Computed values

compound & symmetry & case & theory & remark & result \\
\hline
YAgS₂ & P2/m & - & r²SCAN & doubtful & mean electron mass 0.81 electron masses \\
Nb₂Ru₆B & Fm3̄m & - & WC & - & volume 13.6 Å³ per atom \\
Sr₂SCl₂ & R3̄m & - & PET-OMat-S+D3(BJ) (machine-learned potential) & - & shear modulus (Hill average) 13.20 GPa; Young's modulus (Hill average) 33.41 GPa; elastic constant C11 59.34 GPa; elastic constant C12 17.38 GPa; elastic constant C13 14.22 GPa; elastic constant C33 24.62 GPa \\
BaSrMgTe₃ & Cmcm & - & optB88-vdW & - & computed band gap 1.73 eV \\
CdAl4Sb4Te & R3m & - & r²SCAN & - & density 4.553 g/cm³; mean distance to the nearest neighbour 2.682 Å; lattice constant a 4.401 Å; lattice constant c 54.46 Å; mean distance from the Sb site to its 4 nearest neighbours 2.689 Å \\
Ti₃Mo₃SnGe & R3 & - & GGA-PBEsol & - & bulk modulus 183 GPa \\
ordered InTe₀.₂₅Se₀.₅S₀.₂₅ & Cm & -1.5% biaxial strain in the (100) plane & rVV10 & without LO-TO splitting & top optical phonon 253 cm⁻¹ \\
SrZn₂Ga & R3̄m & - & r²SCAN & without LO-TO splitting & top optical phonon 199 cm⁻¹ \\
NaAg4Br5 & I4/mmm & - & r²SCAN & - & computed band gap 1.49 eV \\
PbZnS₂ & Pmn2₁ & - & DFT-LDA & - & computed smallest direct gap 0.881 eV \\
Ta2NiIrPt2Zn2 & C222 & - & r2SCAN+rVV10 & - & volume 14.5 Å³ per atom \\
FeCu₄S₄ & I4̄2m & at 3 GPa & GGA-PBEsol & - & lowest optical phonon at the zone centre (negative if imaginary) 79.64 cm⁻¹ \\
SbGaS₃ & R3c & - & HSE & - & hole mass (harmonic mean over directions) 0.583 m_e \\
Cu2MgO4 & I41/amd & - & HSE & - & computed band gap 2.47 eV \\
La₂InSi₂ & Immm & - & r2SCAN+rVV10 & - & density of states within about 0.2 eV of the Fermi level 0.570 states/eV per atom \\
YGa₂AlN₄ & Pm & - & GGA-PBEsol & - & lowest optical phonon at the zone centre (negative if imaginary) 117.4 cm⁻¹; mean electronic relative permittivity 6.260; long-wavelength refractive index (mean over directions) 2.502 \\
InBrI₂ & Cm & - & r2SCAN+D3(BJ) & - & volume 41.7 Å³ per atom \\
La2AsTe & R-3m & +0.5% biaxial strain in the (11-20) plane & PET-OMat-S (machine-learned potential) & - & energy relative to the unstrained cell 0.537 meV/atom; mean in-plane stress, positive in tension 0.533 GPa \\
PbPdPt₂O₆ & Cmmm & - & GGA-PBEsol & - & bulk modulus 195 GPa \\
ordered TaW₀.₅Mo₀.₅N₂ & Amm2 & - & PET-OMat-S (machine-learned potential) & - & energy of formation -0.78 eV per atom \\
ordered Si₀.₅Ge₀.₂₅Sn₀.₂₅ & R3m & +0.8% biaxial strain in the (0001) plane & HSE & - & computed band gap 0.47 eV \\
Ta₂VCo₂Ru & C2/m & - & HSEsol & without LO-TO splitting & top optical phonon 350 cm⁻¹ \\
ordered Zr₀.₅Ti₀.₅Si & Pmc2₁ & - & SevenNet-l3i5 (machine-learned potential) & without LO-TO splitting & top optical phonon 417 cm⁻¹ \\
PdSiGe & Pmn2₁ & - & r²SCAN & - & volume 16.7 Å³ per atom \\
MgIn₂Hf₃Ir₆ & Immm & - & r²SCAN & - & volume 16.6 Å³ per atom \\
HfSnSe₂Te₂ & P3̄m1 & - & rVV10 & - & density of states within about 0.2 eV of the Fermi level 0.188 states/eV per atom; shear modulus (Hill average) 16.48 GPa; Young's modulus (Hill average) 42.16 GPa; elastic constant C11 79.10 GPa; elastic constant C12 23.52 GPa; elastic constant C13 16.55 GPa \\
Y₅Si₂O₁₂ & C2/m & - & MACE-MPA-0 (machine-learned potential) & - & lowest optical phonon at the zone centre (negative if imaginary) 99.60 cm⁻¹ \\
Zn₄VPN₆ & Cm & - & GGA-PBEsol & - & volume 10.9 Å³ per atom \\
NaLi₂N₉ & C2/m & - & GGA-PBEsol & - & mean electron mass 1.39 electron masses \\
ordered Cd₀.₇₅Mg₀.₂₅S₀.₂₅Te₀.₇₅ & R3m & - & r²SCAN & without LO-TO splitting & top optical phonon 283 cm⁻¹ \\
Ga₂C & P3̄m1 & on the lattice of Al2C & r²SCAN & - & mean distance to the nearest neighbour 2.096 Å; mean distance from the Ga site to its 3 nearest neighbours 2.096 Å \\
BeCu₂GeSe₃S & Cm & - & GGA-PBEsol & - & energy of formation -0.39 eV per atom \\